GeMgN$_{2}$(11$\bar{2}$0) slab [P3m1], film thickness 8.0 Å
functional: RPBE
remark: doubtful: it includes the strain energy of another functional's geometry
surface energy: 0.99 J/m2

HfO$_{4}$Zr(100) slab [Pmmn], film thickness 5.3 Å
functional: HSE06@PBE
calculated minimum direct band gap: 4.266 eV

Li2CdPd [Fm-3m], Sb substituting for Pd, 1 in 8
functional: revPBE
remark: doubtful: it includes the strain energy of another functional's geometry
energy of substitution: 0.08 eV

C$_{2}$HfZr(10$\bar{1}$0) slab [R$\bar{3}$m], film thickness 3.8 Å
functional: DFT (PBEsol)
ionization energy: 3.64 eV